{"compound": "C6H2PO2F5", "space_group": "P21", "system": "S on F's site, site 2a at 0.22 0.74 0.64, in the growth that favours it most", "method": "r²SCAN+rVV10 with HSE06 band edges", "energy of formation for net charge +1 with the electron chemical potential at the VBM [eV]": -0.28, "energy of formation for net charge 0 with the electron chemical potential at the VBM [eV]": 0.29, "energy of formation for net charge -1 with the electron chemical potential at the VBM [eV]": 3.12}
{"compound": "Sr₃SbBO₃", "space_group": "P6₃/mmc", "system": "interstitial H, growth conditions most conducive to defect formation", "method": "r²SCAN with HSE06 band edges", "energy of formation for net charge +1 with the electron chemical potential at the VBM [eV]": 0.43, "energy of formation for net charge 0 with the electron chemical potential at the VBM [eV]": 1.63, "energy of formation for net charge -1 with the electron chemical potential at the VBM [eV]": 3.08}
{"compound": "post-perovskite MgGeO3", "space_group": "Cmcm", "system": "Mg on Ge's site, in the growth that favours it most", "method": "r²SCAN with HSE06 band edges", "remark": "further charges may be stable", "energy of formation for net charge -1 with the electron chemical potential at the VBM [eV]": 4.20, "energy of formation for net charge -2 with the electron chemical potential at the VBM [eV]": 6.04}
{"compound": "Sr₃SnAs₄", "space_group": "Pnma", "system": "vacant Sn site, growth conditions most conducive to defect formation", "method": "r²SCAN+rVV10 with HSE06 band edges", "remark": "further charges may be stable", "energy of formation for net charge +2 with the electron chemical potential at the VBM [eV]": 0.34, "energy of formation for net charge +1 with the electron chemical potential at the VBM [eV]": 0.71, "energy of formation for net charge 0 with the electron chemical potential at the VBM [eV]": 0.44, "energy of formation for net charge -2 with the electron chemical potential at the VBM [eV]": 2.04}
{"compound": "LaB3O6", "space_group": "C2/c", "system": "O vacancy, site 8f at 0.11 0.11 0.72, in the growth that favours it most", "method": "r²SCAN with HSE06 band edges", "remark": "further charges may be stable", "energy of formation for net charge +2 with the electron chemical potential at the VBM [eV]": -5.77, "energy of formation for net charge +1 with the electron chemical potential at the VBM [eV]": -1.28, "energy of formation for net charge 0 with the electron chemical potential at the VBM [eV]": 1.93}
{"compound": "Tl₂HfSe₃", "space_group": "P2₁/m", "system": "interstitial H, growth conditions most conducive to defect formation", "method": "r²SCAN+rVV10 with HSE06 band edges", "energy of formation for net charge +1 with the electron chemical potential at the VBM [eV]": 1.10, "energy of formation for net charge -1 with the electron chemical potential at the VBM [eV]": 1.96}
{"compound": "Ag7TaS6", "space_group": "Pc", "system": "W on Ta's site, in the growth that favours it most", "method": "r²SCAN with HSE06 band edges", "remark": "further charges may be stable", "energy of formation for net charge +1 with the electron chemical potential at the VBM [eV]": -0.10, "energy of formation for net charge 0 with the electron chemical potential at the VBM [eV]": 1.15, "energy of formation for net charge -1 with the electron chemical potential at the VBM [eV]": 3.00}
{"compound": "CdZn₄Se₅", "space_group": "R3m", "system": "Se antisite on the Cd site, growth conditions most conducive to defect formation", "method": "r²SCAN with HSE06 band edges", "energy of formation for net charge +2 with the electron chemical potential at the VBM [eV]": 0.69, "energy of formation for net charge +1 with the electron chemical potential at the VBM [eV]": 0.86, "energy of formation for net charge 0 with the electron chemical potential at the VBM [eV]": 1.23, "energy of formation for net charge -1 with the electron chemical potential at the VBM [eV]": 2.89, "energy of formation for net charge -2 with the electron chemical potential at the VBM [eV]": 4.31}